DFT results

compound  system  theory  remark  transition-state interatomic distance of the Al–C bond broken in the reaction [Å]  lower limit of the transition-state imaginary frequency [cm⁻¹]
bare TiN(100) surface  reaction AlMe2* → AlMe* + Me* (further dissociation; following AlMe3 → AlMe2* + Me*; the grafted Al is bonded to one N of the surface), A = 1.16 nm² per surface cell  r2SCAN+rVV10  its electronic state is in doubt; the saddle may be that of another motion  3.65  109